Simulation summary

## K3Hg4F12 in Im-3
r2SCAN+rVV10 results
G: 14 GPa
elastic modulus (E): 40 GPa

## Bi2OSe2 in P4/nmm, temperature: 900, bands: hse06, carriers: holes, doping: 19
r2SCAN's bands fitted to HSE06's (with spin-orbit coupling) results
bandgap of the input band structure (HSE06 with SOC): 0.36 eV

## Dy2BC in Cmcm
DFT-r2SCAN results
ΔE_f: -0.39 eV per atom

## Y4RhGa3 in Pmm2
DFT-r2SCAN results
remark: the magnetic order is undecided
highest magnetic moment on any atom: 0.09 Bohr magnetons
magnetization: 0.05 T
modulus of the electron spin polarization P(E_F): 11 %

## Ca2CdN2 in I4/mmm
r2SCAN+rVV10 results
calculated density: 4.33 g/cm^3
energy relative to competing phases: 0 meV atom⁻¹
cohesive energy of the solid: 3.80 eV per atom

## BaAu2P4 in Fddd
DFT-HSE06 results
calculated minimum vertical gap between the valence and conduction bands: 1.09 eV

## Y2Ni(20-1) slab in C2/m
DFT-r2SCAN results
E_vac − E_F: 3.33 eV

## TaTe5 in Cmcm
vdW-DF3-opt2 results
mean atomic volume: 30.4 Å3/atom